First-principles data

formula & space group & case & theory & remark & result \\
\hline
CsCl-type RuAl(110) with 12.7 N/nm² at its interface with another CsCl-type RuAl(110) & - & written bottom/top, parallel close-packed rows & LDA + Landauer transport & the same calculation in r2SCAN missed its lab check on sharp joins of pure metals; an idealized interface; its magnetic state is unsure; a lower structure may exist & specific resistance of one spin channel alone (spin up) 5.70 fΩ m²; specific resistance of one spin channel alone (spin down) 5.70 fΩ m² \\
cluster of 3 magnesium atoms on hydroxylated monoclinic HfO$_{2}$($\bar{1}$11) with terminal and bridging OH densities of 2.3 and 2.3 per nm² & - & lowest in energy among the heaped or upright isomers & r2SCAN+rVV10 & - & shortest Mg-Mg distance within the cluster 3.16 Å; shortest distance to a surface O atom 2.03 Å; net Bader charge on the cluster 1.81 e; net Hirshfeld spin moment on the cluster 0.5 μB; adhesion energy against the free cluster frozen in this shape (positive if bound) 1.99 eV \\
reaction Ni(CH2CHCH2)2* → Ni(CH2CHCH2)(CH2CCH2)* + H* on Ni-terminated δ-Ni2Si(100) (axes b < a < c) precovered with 7.6 H per nm² & - & A = 1.05 nm² & rev-vdW-DF2 & the layer rearranges into a higher form than its reference, and a lower one may exist; the barrier may be too low, as DFT didn't follow the whole path & C-H distance in the transition state (breaking bond) 1.86 Å; magnitude of the transition state's imaginary frequency (rigid slab) 416 cm-1; net Bader charge on the adsorbate in the transition state -0.28 e; zero-point correction to the forward barrier -0.15 eV \\
elementary step CH$_{3}$CH$_{2}$OH* ⟶ CH$_{3}$CHOH* + H* on a Ru(0001) surface precovered with 2,3-dimethylbutadiene at 1.3 nm⁻² & - & 1.59 nm² cell, dmbd: 2,3-dimethylbutadiene & r2SCAN+rVV10//rev-vdW-DF2 & the same calculation in rev-vdW-DF2 missed its lab check on clean surfaces' barriers; the clean surface's cell may differ in width & energy of the transition state less that on the clean surface, both relative to the gas 0.25 eV \\
gas-phase dissociative ionization e⁻ + CoCp(CO)(thf) → CoCp(CO)⁺ + THF + 2 e⁻ & - & thf: tetrahydrofuran & PBE0-D3(BJ)//ωB97X-D3(BJ) & not checked against measurements; a ground state's spin is unsure & thermochemical threshold energy at 0 K 7.71 eV \\
SiO$_{2}$ on Si$_{0.75}$Ge$_{0.25}$(001) with the in-plane lattice parameter of the Si$_{0.75}$Ge$_{0.25}$ fixed to that of Si & - & Si dangling bond (backed by two Si and one Ge, a model of the Pb1 centre) with added SH near the interface, distance from interface 1 into the Si$_{0.75}$Ge$_{0.25}$: 1.0 Å & HISS & one site in one model; the site was built around H, so may be tight; a lower structure may be missing; the passivant also bonds to other atoms; its depth differs with its charge; not checked against measurements & passivation reaction energy (negative if exothermic) exchanging atoms with orthorhombic S8 and H2 molecules (Fermi level at mid-gap of Si0.75Ge0.25) -1.03 eV; passivation reaction energy (negative if exothermic) from H2S, releasing 1/2 H2 (Fermi level at mid-gap of Si0.75Ge0.25) -0.53 eV \\
N diffusion along the Σ5 (310)[001] symmetric tilt grain boundary in fcc Rh & - & - & r²SCAN & this method missed its lab check & migration barrier of the interstitial N (along [001]) 0.55 eV; migration barrier of the interstitial N (along [1-30]) 0.96 eV \\
m-ZrO$_{2}$($\bar{1}$11), clean surface & - & reaction Zr(OiPr)4* + 4 H* (on O) → Zr vacancy holding 4 H + Zr(OiPr)4(g) at a top Zr atom (originally bonded to 6 O), cell area 1.33 nm² & ωB97M-V//r2SCAN+rVV10 & not checked against measurements; a state may be metastable; the last uptake includes an O atom's return to its site & desorption energy of the etch product 4.62 eV \\
bare Mo(110) & - & C atom (in C2H6N; bonded to 3 H and N; one of 4 alike) of the adsorbed product of the step Ti(NMe2)3* → Ti(NMe2)2* + NMe2* (earlier: Ti(NMe2)4 dissociates at its bond to NMe2), coverage 0.89 per nm² & r2SCAN ΔSCF on r2SCAN+rVV10 geometries & its lab check passed, but had no case like this; the product may have lower forms & core-level C 1s binding energy (from the Fermi level, calibrated to one measured line) 285.50 eV \\
transgranular (lattice) diffusion of S in fcc Ir & - & - & r²SCAN & this method missed its lab check & energy of the substitutional S above the most stable state of S there 0.00 eV; energy of the pair of substitutional S and a vacancy on Ir sites above the most stable state of S there 0.74 eV \\
bare α-Al2O3(0001) & - & reaction SiH(NMe2)3 → SiH(NMe2)2* + NMe2* (dissociative adsorption), simulation cell of area 1.37 nm² & RPBE//r2SCAN+rVV10 & r2SCAN+rVV10 missed its lab check on barriers & activation barrier (from the adsorbed state) 0.59 eV; transition-state energy (relative to the separated reactants) 0.32 eV \\
adsorbate-free Cu(100) & - & Cl atom (in Cl2HSi; bonded to Si) of reacted SiHCl3 (split into Cl2HSi (on Cu) and Cl (on Cu)), surface coverage 0.99 nm⁻² & r2SCAN+rVV10 & other products may be lower & bond length Cl-Si 2.07 Å; height above the adsorbate-free surface's top heavy atom 3.4 Å \\
rhombohedral ZnInGaO$_{4}$ & R3m & $\mathrm{Fe_{In}}$, ordered approximant, 1e20 defects/cc, each with charge +1 and 4 unpaired e⁻, excl. free-carrier scattering, directional avg. & r2SCAN + T-matrix and Boltzmann transport & this method missed its lab check on dopants that give free carriers; the defect's scattering is probably a little low; leaves out scattering by the defect's spin or reorientation; the change in the bonds probably reaches beyond the atoms calculated; the real, disordered material conducts heat much less well; probably a little high, from the phonon mesh & reduction of the lattice thermal conductivity at 300 K 17 %; added thermal resistivity at 300 K 8.5 m K/kW \\
clean GaAs(110) & - & band of the antisymmetric Mo-O stretch of O bonded to Ga and Mo (one mode per cell) at the reacting site after the step MoO2Cl2 → MoO2Cl* + Cl*, simulation cell of 1.4 nm² & r2SCAN+rVV10 & the product may have lower forms & harmonic wavenumber 844 cm-1 \\
rutile TiO$_{2}$ & - & $\mathrm{Al_{Ti}}$, μ$_{tot}$(q = 0) = 1 μB, μ$_{tot}$(q = -1) = 0 μB & HISS & depends on the cell's size; such values missed their lab check & vertical emission energy if radiative (electron capture at charge 0) 1.64 eV \\
amorphous oxide of In and Ga in the atomic ratio 1:2 & - & Ga atom (neighbours O at 1.85, 1.89 and 1.94 Å; H at 1.56 Å; nearest metal In at 3.02 Å; 1.56 Å from the defect) at an O vacancy holding one H (charge +1; as H on metal; the missing O was bonded to 3 Ga; nearest metals Ga at 1.6 Å, Ga at 2.8 Å, Ga at 2.9 Å, In at 3.1 Å and Ga at 3.5 Å) & HSE06 on r2SCAN geometries & such values missed their lab check; a learned potential made the glass & quadrupole coupling C_Q of ⁷¹Ga 30.7 MHz; field-gradient asymmetry η 0.73 \\
Cl loss from adsorbed NiCl$_{2}$ to give NiCl* and Cl* on the Ni/Si termination of NiSi(111) after preadsorption of 5.2 I atoms nm⁻² & - & A = 1.16 nm² & r2SCAN+rVV10//rev-vdW-DF2 & the same calculation in rev-vdW-DF2 missed its lab check on clean surfaces' barriers; the layer rearranges into a higher form than its reference, and a lower one may exist; the barrier may be too high, as the path starts above the reactants' lowest state; the saddle has no imaginary mode on a rigid slab; the saddle is mainly another motion than the bond's breaking & reverse activation barrier from the separately adsorbed products 1.10 eV \\
near-interface V_O–S defect in the a-Al$_{2}$O$_{3}$/β-Ga$_{2}$O$_{3}$($\bar{2}$01) stack & - & 1.1 Å into the a-Al$_{2}$O$_{3}$ from interface 1 & HSE06 & one site in one model; the passivant doesn't stay bonded at the defect; includes a wider rearrangement of the stack; this method missed its lab check & transition level above valence band of β-Ga2O3 (+4/+2) 1.87 eV \\
pristine TiN(100) & - & ordered monolayer of the alcohol C18H38O (R-OH → RO* + ½ H2, R = octadecyl) & r2SCAN+rVV10 on rev-vdW-DF2 geometries & not checked against measurements; a small difference, which magnifies errors & reaction energy per added molecule (on going from 3.20 to 3.74 per nm², negative if favourable) -3.4 eV; reaction energy per added molecule (on going from 3.74 to 4.48 per nm², negative if favourable) -2.9 eV \\
gas-phase oxidative addition Ru(PhEt) + CH4 → RuH(PhEt)(CH3) & - & PhEt: ethylbenzene & ωB97X-D3(BJ) (ωB97X-V for some structures) & - & reaction entropy at 298 K and 1 bar -152.3 J/(mol K); zero-point contribution to the reaction enthalpy 3.1 kJ/mol \\
amorphous In-Ga oxide (In:Ga = 2:1) & - & O atom (neighbours Ga at 1.82 Å (which has 5 O), In at 2.08 Å (5 O), In at 2.27 Å (5 O); 3.35 Å from the defect) at an O vacancy with one H 2.7 Å away (charge 0; as H on metal; the missing O was bonded to 2 In and 2 Ga; the metals nearest to the vacant site are In at 1.9 Å, Ga at 2.1 Å, In at 2.2 Å, Ga at 2.5 Å and Ga at 3.6 Å) & HSE06 on r2SCAN geometries & not checked against measurements; a learned potential made the glass; this form is never the stable one in HSE06 & isotropic ¹⁷O hyperfine coupling -32.6 MHz; principal ¹⁷O hyperfine value (smallest in size) -25.6 MHz; principal ¹⁷O hyperfine value (middle in size) -25.8 MHz; principal ¹⁷O hyperfine value (largest in size) -46.5 MHz \\
2×1-reconstructed (100) face of silicon with each row consisting of identically oriented OH–Si–Si–H dimers & - & band of the Si-O stretch of OH bonded to Si (mixed with the bend of OH bonded to Si; one mode per cell) at the reacting site after the step O-H* + HfCl4 → O-HfCl3* + HCl, simulation cell of 1.2 nm² & PBEsol & the product may have lower forms & harmonic wavenumber 782 cm-1 \\
amorphous oxide of Ga and Zn in the atomic ratio 1:5 & - & O atom (bonded to 4 Zn; 3.89 Å from the defect) at interstitial H (charge -1; as H on metal; nearest metals Zn at 1.7 Å, Zn at 1.7 Å, Ga at 2.9 Å, Zn at 3.2 Å and Zn at 3.2 Å) & r²SCAN & such values missed their lab check; a learned potential made the glass; usually not the lowest form at this charge & quadrupole coupling C_Q of ¹⁷O -1.69 MHz; field-gradient asymmetry η 0.50 \\
gas-phase dissociative electron attachment e⁻ + VHEt3 → VHEt2⁻ (rearranged) + C2H5 & - & - & B2GP-PLYP-D3(BJ)//ωB97X-D3(BJ) & not checked against measurements & thermochemical threshold energy at 0 K 1.10 eV \\